DFT results

According to r2SCAN, initial state alone, Rb6Zn2Te7 (Cmmm) (element: Te) has an average Te 3d5/2 binding energy in the initial-state approximation of 570.88 eV and a range of initial-state Te 3d5/2 binding energies across sites of 1.82 eV.
At the r2SCAN, initial state alone level, KPtSc2Te6 (R-3m) (element: Te) shows an average Te 3d5/2 binding energy in the initial-state approximation of 571.56 eV and a range of initial-state Te 3d5/2 binding energies across sites of 1.75 eV.